First-principles data

[HSE06-D3(BJ)//r²SCAN+rVV10 with a CCSD(T) cluster correction] β-Si3N4(0001) at surface densities of 6.0 Cl nm⁻² and 6.0 NH nm⁻², etch step (*N)2(*NH)SiCl + HF(g) + HF(g) → (*N)(*NH)SiClF + *NH + HF(g) (HF breaking the Si-N back bond (to *N), with a second HF as the proton's relay), 1.50 nm² cell (remark: not checked against measurements): co-adsorption energy of the two reactant molecules (negative if bound) = -0.47 eV, net energy change from isolated reactants to isolated products = 0.44 eV, energy of the adsorbed products relative to the separated reactants = 0.24 eV
[r²SCAN+rVV10] hydroxylated (101) face of α-cristobalite (SiO2) bearing 4.9 Q³ silanols per nm², etch step (*NH)SiF(CH3)2 + HF(g) + NH3(g) → *NH2 + NH3(g) + SiF2(CH3)2(g) (HF breaking the last Si-N back bond, with NH3 as the proton's relay), 1.63 nm² cell (remark: not checked against measurements; a proton is already shared or passed in the adsorbed state): co-adsorption energy of the two reactant molecules (negative if bound) = -1.68 eV
[rev-vdW-DF2//r²SCAN+rVV10] fluorinated bixbyite In2O3(111), with 10.1 F per nm², etch step *InF3 + *O + HF(g) + HF(g) → *InF3-F + *O-H + HF(g) (HF splitting its H-F bond over InF3 and O, with a second HF as the proton's relay), at a site with one In that starts bonded to O at 2.09, O at 2.17, O at 2.29, F at 2.11, F at 2.16 and F at 2.24 Å, 1.78 nm² cell (remark: not checked against measurements; the surface has many forms, and lower ones may exist): co-adsorption energy of the two reactant molecules (negative if bound) = -1.30 eV
[rev-vdW-DF2//r²SCAN+rVV10] SH/H-terminated Ge(100)-(2×1), one SH and one H per dimer, with the SH groups all on one side of the row, etch step (*Ge)2(*GeH)Ge(SH) + H2O(g) + H2O(g) → (*Ge)2(*GeH)Ge(OH) + H2O(g) + H2S(g) (H2O replacing SH, with a second H2O as the proton's relay), at a site where one Ge atom starts bonded to S at 2.26, Ge at 2.45, Ge at 2.46, Ge at 2.50 Å, 1.28 nm² cell (remark: not checked against measurements): co-adsorption energy of both molecules before reaction (negative if bound) = -0.93 eV, energy of reaction between the separated reactants and the separated products = 0.48 eV, reaction energy ΔE = E(separated products) − E(separated reactants), best site found = 0.42 eV, reaction energy before product desorption, relative to the separated reactants = 0.24 eV, desorption energy of the two gaseous products together = 0.24 eV